Q: What does HSE06 hybrid DFT give for monoclinic HfO2 (space group P21/c)?
A: The calculated band gap is 5.62 eV.
Experiment gives it a band gap of 5.7 eV (monoclinic).

Task: estimate the DFT (PBEsol) result for VPt₂Al (space group Fm-3m).
Answer: energy of formation -0.58 eV per atom

Task: estimate the DFT (PBEsol) result for Er2Ni2Sn (space group Immm) (remark: not the ground state).
Answer: density 9.947 g/cm³, mean distance to the nearest neighbour 2.625 Å, lattice constant a 4.251 Å, lattice constant b 5.466 Å, lattice constant c 8.198 Å and mean distance from the Er site to its 15 nearest neighbours 3.197 Å

Q: What does DFT (PBEsol) give for Ti₂MoSi₆ (space group C222)?
A: The elastic Debye temperature is 745.8 K.